Calculated properties

compound & space group & functional & average volume per atom [A^3/atom] \\
\hline
CsTl3Sn4S6 & P21 & DFT (r2SCAN) & 30.9 \\
ThRhSn & P-62m & r²SCAN+rVV10 & 22.3 \\
Sn3WO6 & P-1 & hybrid DFT (HSE06) & 17.5 \\
trigonal MnAl2Sb2Te & P3m1, #156 & r²SCAN+rVV10 & 29.8 \\
tetragonal CuAl2AsSe2 & I-4m2, #119 & hybrid DFT (HSE06) & 22.3 \\
hexagonal Ni3InGeSi & P-6m2, #187 & DFT (r2SCAN) & 14.2 \\
orthorhombic LaSiP2F & Pca2_1, #29 & DFT (r2SCAN) & 19.5 \\
orthorhombic Sc2SnO4 & Pnma, #62 & DFT (r2SCAN) & 12.8 \\
rhombohedral Ca2In2Te3 & R-3m, #166 & DFT (r2SCAN) & 32.5 \\
AgCuSb2Se4 & P21/c & DFT (r2SCAN) & 25.7 \\
orthorhombic YBiO2Se & Cmcm, #63 & DFT (r2SCAN) & 18.0 \\
tetragonal MnFe2GeN & I4/mcm, #140 & DFT (r2SCAN) & 11.8 \\